First-principles data

At the r2SCAN level, an H atom (neighbours In at 1.76 Å (which has 3 O), In at 2.37 Å (4 O); nearest O at 2.40 and 2.79 Å) at an O vacancy holding one H (charge 0; as H on metal; the missing O was bonded to 3 In; nearest metals In at 2.2 Å, In at 2.3 Å, In at 2.4 Å, Zn at 3.2 Å and In at 3.7 Å) in low-density amorphous InGaZnO4 (4.75 g/cm³) (remark: a learned potential made the glass; it may ionize in a larger cell; this form is never the stable one in HSE06) shows an atomic s spin population ρs in the PAW sphere of 0.004 electrons.
At the r2SCAN level, a Zn atom (neighbours O at 1.89, 1.94, 1.97 and 2.22 Å; nearest metal Zn at 2.92 Å; 6.52 Å from the defect) at an O vacancy holding one H (charge 0; as H on metal; the missing O was bonded to 2 Ga and 1 Zn; nearest metals Ga at 1.7 Å, Zn at 2.0 Å, Ga at 2.9 Å, Zn at 3.0 Å and Zn at 3.3 Å) in amorphous Ga-Zn-O with Ga:Zn = 1:5 (remark: a learned potential made the glass; it may ionize in a larger cell; this form is never the stable one in HSE06) shows an atomic s spin population ρs in the PAW sphere of 0.004 electrons, a p-orbital spin population in the atom's PAW sphere of 0.002 electrons and a l = 2 spin population in the atom's PAW augmentation sphere of 0.001 electrons.
At the LAK on r²SCAN geometries level, a Ga atom (neighbours O at 1.85, 1.88 and 1.90 Å; nearest metal Ga at 3.07 Å; 5.88 Å from the defect) with the most spin in its sphere at an O vacancy (charge +1; the missing O was bonded to 4 Ga; nearest metals Ga at 1.8 Å, Ga at 2.0 Å, Ga at 2.2 Å, Ga at 2.4 Å and Ga at 3.0 Å) in amorphous Ga-Zn-O with Ga:Zn = 5:1 (remark: a learned potential made the glass; this form is never the stable one in HSE06) shows an atomic s spin population ρs in the PAW sphere of 0.167 electrons, a p-orbital spin population in the atom's PAW sphere of 0.117 electrons and a l = 2 spin population in the atom's PAW augmentation sphere of -0.002 electrons.
According to HSE06 on r²SCAN geometries, an O atom (neighbours Zn at 1.93 Å (which has 3 O), Zn at 2.04 Å (4 O), Zn at 2.06 Å (5 O), In at 2.09 Å (5 O); 2.81 Å from the defect) at an O vacancy with one H 2.3 Å away (charge 0; as H on metal; the missing O was bonded to 1 In and 3 Zn; the metals nearest to the vacant site are Zn at 1.7 Å, Zn at 1.8 Å, Zn at 1.8 Å, In at 2.3 Å and Ga at 3.6 Å) in amorphous In-Ga-Zn oxide (In:Ga:Zn = 1:1:4) (remark: a learned potential made the glass; it may ionize in a larger cell; this form is never the stable one in HSE06) has an atomic s spin population ρs in the PAW sphere of 0.005 electrons and a p-orbital spin population in the atom's PAW sphere of 0.052 electrons.